First-principles data

ZrN [Fm-3m], in compression along [110], other stresses relaxed by r2SCAN => distance between the Zr-N neighbours that the load stretches most (at 0% compressive strain) 2.293 Å, distance between the Zr-N neighbours that the load stretches most (at 0.8% compressive strain) 2.295 Å, distance between the Zr-N neighbours that the load stretches most (at 2% compressive strain) 2.299 Å, distance between the Zr-N neighbours that the load stretches most (at 4% compressive strain) 2.304 Å, distance between the Zr-N neighbours that the load stretches most (at 6% compressive strain) 2.308 Å, distance between the Zr-N neighbours that the load stretches most (at 8% compressive strain) 2.309 Å